Calculated properties

Formula & Functional & Remark & log10 k$_{fwd}$ (s⁻¹) at 200 °C & log10 k$_{fwd}$ (s⁻¹) at 300 °C & log10 k$_{fwd}$ (s⁻¹) at 400 °C \\
\hline
reaction BC* → B* + C* on Si-terminated IrSi(011) (axes b < a < c) & harmonic transition-state theory on RPBE//rev-vdW-DF2 & the surface itself rearranges & -2.5 & 0.2 & 2.1 \\